Calculated properties

formula	symmetry	case	theory	remark	result
CaRb<sub>4</sub>Br<sub>6</sub>	R-3c, No. 167	neutral Ca vacancy (V<sub>Ca</sub>), 44-atom host supercell	DFT-r2SCAN	-	net spin magnetisation per cell 2 Bohr magnetons; largest single-site spin moment (m<sub>max</sub>) 0.177 Bohr magnetons
zirconium trisulphide	P2<sub>1</sub>/m, No. 11	S-site I (I<sub>S</sub>) (site 2 of 3), 1 out of 24	rev-vdW-DF2	doubtful	net spin magnetisation per cell 0.156 Bohr magnetons; largest single-site spin moment (m<sub>max</sub>) 0.034 Bohr magnetons
GaLi<sub>3</sub>Cs<sub>2</sub>O<sub>4</sub>	Ibam, No. 72	O-site N (N<sub>O</sub>), 1 out of 16	DFT-PBEsol	-	net spin magnetisation per cell 1 Bohr magnetons; largest single-site spin moment (m<sub>max</sub>) 0.617 Bohr magnetons
GaV<sub>2</sub>Ti<sub>2</sub>S<sub>8</sub>	Imm2, No. 44	Ti-site Zr (Zr<sub>Ti</sub>), 1 out of 4	HSEsol	doubtful: the run may have ended in a false, metastable or unconverged electronic or spin state	net spin magnetisation per cell 4 Bohr magnetons; largest single-site spin moment (m<sub>max</sub>) 1.260 Bohr magnetons
Sn<sub>3</sub>HfO<sub>8</sub>	P2, No. 3	O-site N (N<sub>O</sub>) (site 4 of 4), 1 out of 16	DFT-r2SCAN	-	net spin magnetisation per cell 1 Bohr magnetons; largest single-site spin moment (m<sub>max</sub>) 0.766 Bohr magnetons
Mg3Cd3S5Se	Pm	neutral Mg vacancy (site 1 of 3), 24-atom cell	PBEsol+D3(BJ)	doubtful: the moment doesn't fit the electron count, so bands are partly filled on this k-mesh	net spin magnetisation per cell 1.5 Bohr magnetons; largest single-site spin moment (m<sub>max</sub>) 0.296 Bohr magnetons
CoAgF<sub>4</sub>	P2/m, No. 10	Co-site Zn (Zn<sub>Co</sub>), 1 out of 4	DFT-PBEsol	-	net spin magnetisation per cell 3.003 Bohr magnetons; largest single-site spin moment (m<sub>max</sub>) 2.964 Bohr magnetons
potassium manganese trichloride	P2<sub>1</sub>/m, No. 11	neutral F in an interstitial position (F<sub>i</sub>), 30-atom host supercell	DFT-r2SCAN	not the ground state	net spin magnetisation per cell 29 Bohr magnetons; largest single-site spin moment (m<sub>max</sub>) 4.453 Bohr magnetons
Na<sub>2</sub>CsAs	Pmmn, No. 59	Na-site Cd (Cd<sub>Na</sub>), 1 out of 16	r2SCAN+D3(BJ)-ATM	doubtful: the moment doesn't fit the electron count, so bands are partly filled on this k-mesh	net spin magnetisation per cell 0.750 Bohr magnetons; largest single-site spin moment (m<sub>max</sub>) 0.103 Bohr magnetons
In3AlN4	Pm	neutral Al vacancy (site 1 of 2), 32-atom cell	DFT-r2SCAN	-	net spin magnetisation per cell 3 Bohr magnetons; largest single-site spin moment (m<sub>max</sub>) 0.703 Bohr magnetons
scheelite-type YVO4	I41/a	Ni substituting for V, 25% Ni	r2SCAN+rVV10	doubtful: the cells may be in different spin or electronic states, so their differences needn't come from the stated change	net spin magnetisation per cell 5 Bohr magnetons; largest single-site spin moment (m<sub>max</sub>) 2.140 Bohr magnetons
orthorhombic zinc germanium dinitride	Pna2<sub>1</sub>, No. 33	Ge-site vanadium, 1 out of 8	optB86b-vdW+U+SOC	-	net spin magnetisation per cell 1 Bohr magnetons; largest single-site spin moment (m<sub>max</sub>) 0.993 Bohr magnetons; maximum on-site orbital magnetic moment (absolute value) 0.018 Bohr magnetons
magnesium metasilicate ilmenite	-	Mg-site Ga (Ga<sub>Mg</sub>), 1 out of 14	DFT-PBEsol	doubtful: the cell isn't fully relaxed	net spin magnetisation per cell 1 Bohr magnetons; largest single-site spin moment (m<sub>max</sub>) 0.252 Bohr magnetons
Cd<sub>2</sub>MgSSe<sub>2</sub>	Cmc2<sub>1</sub>, No. 36	Se-site Bi (Bi<sub>Se</sub>), 1 out of 12	DFT-PBEsol	-	net spin magnetisation per cell 1 Bohr magnetons; largest single-site spin moment (m<sub>max</sub>) 0.268 Bohr magnetons
Ag2BiO3	Pnn2	Br substituting for O (site 1 of 3), 1 in 12	OFR2	-	net spin magnetisation per cell 1.001 Bohr magnetons; largest single-site spin moment (m<sub>max</sub>) 0.145 Bohr magnetons
Al<sub>2</sub>In<sub>4</sub>NP<sub>5</sub>	Pm, No. 6	P-site Si (Si<sub>P</sub>) (site 4 of 5), 1 out of 10	DFT-HSE06	doubtful	net spin magnetisation per cell 0.000 Bohr magnetons; largest single-site spin moment (m<sub>max</sub>) 0.000 Bohr magnetons
2H-tungsten(IV) sulfide	P6<sub>3</sub>/mmc, No. 194	W-site Li (Li<sub>W</sub>), 1 out of 8	DFT (LDA)	doubtful	net spin magnetisation per cell 0.159 Bohr magnetons; largest single-site spin moment (m<sub>max</sub>) 0.020 Bohr magnetons
H<sub>4</sub>CuBO<sub>4</sub>Cl	P4/n, No. 85	neutral Cl antisite on the Cu site (Cl<sub>Cu</sub>), 44-atom host supercell	PBEsol+SOC	doubtful	net spin magnetisation per cell 3.995 Bohr magnetons
Al<sub>2</sub>Pu	Fd-3m, No. 227	neutral Al vacancy (V<sub>Al</sub>), 24-atom host supercell	AM05	doubtful	net spin magnetisation per cell 0.010 Bohr magnetons; largest single-site spin moment (m<sub>max</sub>) 4.767 Bohr magnetons
V<sub>2</sub>Cu<sub>2</sub>MgO<sub>8</sub>	C2/m, No. 12	O-site F (F<sub>O</sub>) (next to 2 Cu and 1 V), 1 out of 16	DFT-HSE06	not the ground state	net spin magnetisation per cell 3 Bohr magnetons; largest single-site spin moment (m<sub>max</sub>) 0.741 Bohr magnetons
cadmium monosulfide	R3m, No. 160	S-site P (P<sub>S</sub>) (site 3 of 3), 1 out of 12	DFT (LDA)	doubtful: the moment doesn't fit the electron count, so bands are partly filled on this k-mesh	net spin magnetisation per cell 0.554 Bohr magnetons; largest single-site spin moment (m<sub>max</sub>) 0.100 Bohr magnetons
AuMgF<sub>5</sub>	P-1, No. 2	neutral Mg vacancy (V<sub>Mg</sub>), 28-atom host supercell	DFT-PBEsol	doubtful: the moment doesn't fit the electron count, so bands are partly filled on this k-mesh	net spin magnetisation per cell 1.333 Bohr magnetons; largest single-site spin moment (m<sub>max</sub>) 0.353 Bohr magnetons
nickelous oxide	R-3m, No. 166	Ni-site Rh (Rh<sub>Ni</sub>), 1 out of 14	DFT-r2SCAN	-	net spin magnetisation per cell 1 Bohr magnetons; largest single-site spin moment (m<sub>max</sub>) 1.594 Bohr magnetons
ZrSn4S7Se3	P3m1	As substituting for Se (site 1 of 3), 1 in 9	rVV10	doubtful: the moment doesn't fit the electron count, so bands are partly filled on this k-mesh	net spin magnetisation per cell 0.738 Bohr magnetons; largest single-site spin moment (m<sub>max</sub>) 0.181 Bohr magnetons
alpha-copper(II) orthovanadate	-	vanadium-site Ir (Ir<sub>V</sub>), 1 out of 4	r2SCAN+rVV10	-	net spin magnetisation per cell 6 Bohr magnetons; largest single-site spin moment (m<sub>max</sub>) 0.692 Bohr magnetons
stannite copper cadmium tin sulphide	I-42m, No. 121	Cd-site Gd (Gd<sub>Cd</sub>), 1 out of 4	DFT-HSE06	doubtful	net spin magnetisation per cell 7.001 Bohr magnetons; largest single-site spin moment (m<sub>max</sub>) 6.893 Bohr magnetons
ReCs<sub>2</sub>FBr<sub>5</sub>	I4mm, No. 107	neutral Cs vacancy (V<sub>Cs</sub>), 36-atom host supercell	DFT-r2SCAN	not the ground state	net spin magnetisation per cell 11 Bohr magnetons; largest single-site spin moment (m<sub>max</sub>) 1.483 Bohr magnetons
Al4P2AsSb	I-4	neutral P vacancy (site 1 of 2), 40-atom cell	MN15-L	-	net spin magnetisation per cell 1 Bohr magnetons; largest single-site spin moment (m<sub>max</sub>) 0.065 Bohr magnetons
MnSr<sub>3</sub>N<sub>3</sub>	Cmcm, No. 63	Mn-site Zn (Zn<sub>Mn</sub>), 1 out of 4	r2SCAN+rVV10	-	net spin magnetisation per cell 2.941 Bohr magnetons; largest single-site spin moment (m<sub>max</sub>) 1.648 Bohr magnetons
CuCsSe	Cmcm, No. 63	neutral Cs self-interstitial (Cs<sub>i</sub>), 36-atom host supercell	DFT (LDA)	doubtful	net spin magnetisation per cell 0.000 Bohr magnetons; largest single-site spin moment (m<sub>max</sub>) 0.000 Bohr magnetons
Ta<sub>2</sub>Zn<sub>3</sub>O<sub>8</sub>	C2/c, No. 15	Ta-site Pd (Pd<sub>Ta</sub>), 1 out of 4	DFT (LDA)	-	net spin magnetisation per cell 1 Bohr magnetons; largest single-site spin moment (m<sub>max</sub>) 0.320 Bohr magnetons
ZrSi<sub>2</sub>O<sub>6</sub>	C2/c, No. 15	O-site As (As<sub>O</sub>) (site 3 of 3), 1 out of 24	r2SCAN+rVV10	-	net spin magnetisation per cell 1 Bohr magnetons; largest single-site spin moment (m<sub>max</sub>) 0.385 Bohr magnetons